Computed values

- tetragonal Ca2ThMoO4(AsO4)(PO4) [I41md]: DFT-r2SCAN formation energy -2.8 eV/atom
- Ti6Sn2H [I4/mmm], no spin: DFT-r2SCAN formation energy -0.4 eV/atom